| formula | symmetry | theory | volume [Å³/atom] |
|---|---|---|---|
| CoLa2O5 | Pnma | r2SCAN+U | 15.0 |